Calculated properties

compound	space group	functional	calculated density [g/cm^3]	cohesive energy [eV/atom]
NaEuO2	R-3m	r2SCAN	5.93	4.80